Task: estimate the LAK + Boltzmann transport with a constant mean free path result for BaSi (Cmcm) (r2SCAN structure, axes c < a < b) (remark: not checked against measurements).
Answer: transverse orbital magnetoresistance Δρ/ρ at Bλ = 100 T nm (averaged over three axes) 2.8 %, transverse orbital magnetoresistance Δρ/ρ at Bλ = 1000 T nm (averaged over three axes) 120 %, orbital contribution to the longitudinal magnetoresistance at Bλ = 100 T nm, averaged over x, y and z 0.39 % and orbital contribution to the longitudinal magnetoresistance at Bλ = 1000 T nm, averaged over x, y and z 4.6 %

Q: What does DFT-r2SCAN give for a-Ga-Zn-O with an Ga:Zn atomic ratio of 5:1 (remark: a learned potential made the glass)?
A: The share of Zn atoms that are 3-coordinate is 2 %, the share of Zn atoms that are 4-coordinate is 66 %, the share of Zn atoms that are 5-coordinate is 29 % and the share of Zn atoms that are 6-coordinate is 3 %.